{"formula": "surface-hydroxylated m-HfO2(001) (7.6 OH_br/nm²)", "case": "surface Hf atom (bonded to 6 O, and to Cl of the adsorbate; 1.1 Å below the adsorbate-free surface's top heavy atom; one of 2 alike) beside intact adsorbed HfCl4, coverage 0.95 per nm²", "xc": "PBEsol ΔSCF on r2SCAN+rVV10 geometries", "remark": "its lab check passed, but had no case like this; partly dissociated, with a bond stretched by over 18%; its calibration, in a metal, may not carry over; less sure for a transition metal in a compound", "core-level Hf 4f7/2 binding energy (from the vacuum level of the adsorbate-free surface, calibrated to one measured line) [eV]": 20.95}